First-principles data

When monoclinic Ta₃Te₅ in C2/m is calculated with r2SCAN+rVV10, the ΔE_f is -0.4 eV per atom.
When monoclinic Re(NH₃)₂O(OH)₂·2H₂O in C2/m is calculated with r2SCAN+rVV10, the ΔE_f is -0.8 eV per atom.